Calculated properties

crystal & space group & functional & total DOS at the Fermi energy calculated with SOC [per eV per atom] \\
\hline
LaGa$_{2}$Sn$_{2}$ intermetallic & Cmcm, orthorhombic & r²SCAN & 0.44 \\